{"compound": "ordered Ba₀.₅Sr₀.₅TiO₃", "space_group": "Fm3̄m, cubic", "method": "GGA-PBEsol", "remark": "doubtful: the cell and its end members may not have kept one structure", "mixing energy relative to SrTiO₃ and BaTiO₃ in the Pm3̄m structure [meV per atom]": 5.669}